First-principles data

Calculations on an isolated system of one neutral boron atom and one neutral carbon atom (lowest-energy state found, ratio of the interatomic potential to the unscreened nuclear repulsion) with scalar-relativistic r2SCAN (remark: not checked against measurements) yield a V(r)/[Z₁Z₂e²/(4πε₀r)] at a separation of 1.2 Å of -0.00866. With optB88-vdW//rev-vdW-DF2, we obtain for the reaction cyclo[C(CH2CH3)CH(O)CHCHCHCH]* → PhEt* + O* on Ru(10-15) (PhEt: ethylbenzene) (remark: not checked against measurements) a reaction energy for separately adsorbed reactants and products of -1.44 eV. Calculations on a Ga atom (bonded to 5 O; 3.43 Å from the defect) at an O vacancy (charge 0; the missing O was bonded to 3 In and 1 Zn; nearest metals In at 1.9 Å, In at 2.2 Å, Zn at 2.3 Å, In at 2.3 Å and Zn at 3.2 Å) in amorphous In-Ga-Zn-O (In:Ga:Zn = 4:2:3) with r²SCAN (remark: such values missed their lab check; a learned potential made the glass; it may ionize in a larger cell) yield a ⁷¹Ga quadrupolar coupling constant C_Q of 11.8 MHz and a quadrupolar asymmetry parameter ηQ of 0.34. With ωB97X-D3(BJ), we obtain for the gas-phase reaction Hf(CH3)2Cp2 + SiH(OSiH3)3 → HfH(CH3)Cp2 + Si(CH3)(OSiH3)3 (second reactant: a molecular model of a hydride; surface modeled: silica) a Hf-H distance (new bond, first product) of 1.86 Å, a Mayer bond order of the new Hf-H bond in the first product of 0.96, a Hirshfeld partial charge on the Hf atom of the first product of 0.47 e, a r(Si–C) for the bond formed in the second product of 1.84 Å, a Mayer bond order (MBO) of the newly formed Si–C bond in the second product of 1.22 and a Hirshfeld charge of the reaction-site Si atom in the second product of 0.57 e.